Calculated properties

Formula & System & Theory & Remark & Result \\
\hline
substitutional Cu on the Ru site in amorphous Ru$_{46}$W$_{28}$N$_{26}$ & mean of the per-site values & r2SCAN & not checked against measurements; a learned potential made the glass; only 2 sites gave a value & substitution energy relative to bulk Cu and bulk Ru 0.46 eV \\
substitutional In atom in the topmost atomic layer of the stepped Ru(10$\bar{1}$5) surface & - & RPBE on rescaled rev-vdW-DF2 geometries & the same calculation in rev-vdW-DF2 missed its lab check on pure metals & substitution energy of In for Ru (In referenced to gas-phase InH$_3$ minus 3/2 H$_2$, Ru to solid Ru) -3.32 eV; seg. energy (ref. like site at depth 3.9 Å, negative favors this site) -2.59 eV \\
the gas-phase ion-pair formation e⁻ + SiCl(OMe)2 → Si(OMe)2⁺ + Cl⁻ + e⁻ & - & CCSD(T)//ωB97X-D3(BJ) & not checked against measurements & thermodynamic energy threshold E$_{thr}$ at 0 K 7.74 eV \\
[Hf(H$_3$SiO$_4$)(OH)$_5$]²⁻ dianion in the aqueous phase & octahedral, singlet, ligand bound by 1 O, protonated at O ×3; ligand, in any protonation state: silicate & B3LYP-D4/C-PCM with no outer waters & - & Hf–O(ligand) distance 2.126 Å; shortest distance from Hf to a coordinated hydroxide oxygen 2.090 Å; longest Hf–OH bond 2.155 Å \\